When the (100) surface of CeAu4Zn2 (space group I4/mmm) (3.5 Å film) is calculated with mBEEF, the total magnetic moment per atom is 0.2 μ_B/atom.